First-principles data

MACE-MPA-0 (machine-learned potential) gives ZrTa2C3 [C2/m] (+0.75% biaxial strain in the (001) plane) a strain energy Es of 2.715 meV atom⁻¹ and an average in-plane stress (tensile positive) of 4.904 GPa.

PBE predicts that AuCuSn8 [C222] (+0.8% uniaxial strain along [010]) has a strain energy Es of 0.212 meV atom⁻¹ and a uniaxial stress (tension positive) of 0.206 GPa.

PET-OMat-S (machine-learned potential) predicts that ZnCdGeSiO6 [R3] (+3% uniaxial strain along [0001], other dimensions held) has a strain energy Es of 0.585 meV atom⁻¹ and a uniaxial stress (tension positive) of -0.381 GPa.

SevenNet-0+D3(BJ) (machine-learned potential) gives Ba2InSbSe5 [Cmc21] (+2.25% uniaxial strain along [001], other dimensions held) a strain energy Es of 2.077 meV atom⁻¹ and a uniaxial stress (tension positive) of 0.948 GPa.

PBEsol predicts that argutite (GeO2) (+1% biaxial strain in the (001) plane) has a strain energy Es of 1.956 meV atom⁻¹ and an average in-plane stress (tensile positive) of 3.584 GPa.

PBEsol predicts that Sc3Ga5BAl3N12 [P31m] (-2% biaxial strain in the (10-10) plane) has a strain energy Es of 9.563 meV atom⁻¹ and an average in-plane stress (tensile positive) of -6.701 GPa.

r²SCAN gives Au4PbSnP4 [Amm2] (-2.25% biaxial strain in the (001) plane, other dimensions held) a strain energy Es of 15.26 meV atom⁻¹ and an average in-plane stress (tensile positive) of -5.546 GPa.

SevenNet-0 (machine-learned potential) gives AlIn3As4 [P-43m] (+4.5% shear strain between [110] and [001]) a strain energy Es of 4.310 meV atom⁻¹ and a stress in shear of 1.085 GPa.

PBEsol gives a free-standing 2D crystal of GaTe (-2.4% biaxial strain in its plane) a strain energy Es of 10.80 meV atom⁻¹ and an avg. in-plane σ2D (tension > 0) of -2.047 N/m.

PBE gives BaFe2Al9 [P6/mmm] (-0.5% biaxial strain in the (0001) plane) a strain energy Es of 0.440 meV atom⁻¹ and an average in-plane stress (tensile positive) of -0.748 GPa.

r²SCAN predicts that Cd4S3Se [C2/m] (-1% biaxial strain in the (001) plane) has a strain energy Es of 2.136 meV atom⁻¹ and an average in-plane stress (tensile positive) of -1.437 GPa.

MACE-MPA-0 (machine-learned potential) gives LiBiO3 [R-3c] (+2% biaxial strain in the (0001) plane) a strain energy Es of 5.731 meV atom⁻¹ and an average in-plane stress (tensile positive) of 3.593 GPa.